DFT (r2SCAN) predicts that Cs2NaO4V in P21/m, monoclinic (temperature: 300, phases: crystal) has a crystal volume V at T = 300 K from ab initio MD of 19.85 Å^3/atom.